{"compound": "SnTlScBr6", "space_group": "P312, trigonal", "system": "-1.5% uniaxial strain along [1-100]", "method": "DFT-LDA", "calculated Eg^dir [eV]": 2.495}
{"compound": "LaNa2RbI6", "space_group": "R3, rhombohedral", "method": "DD-RSH-CAM", "calculated Eg^dir [eV]": 5.877}
{"compound": "Pb2AgLiI6", "space_group": "R3, rhombohedral", "method": "HSE06 hybrid DFT", "calculated Eg^dir [eV]": 3.264}
{"compound": "CdI2-type SnSe2", "method": "DD-r²SCANH", "calculated Eg^dir [eV]": 2.004, "measured": "smallest direct gap 1.62 eV (CdI2 type (C6), direct transition, optical absorption)"}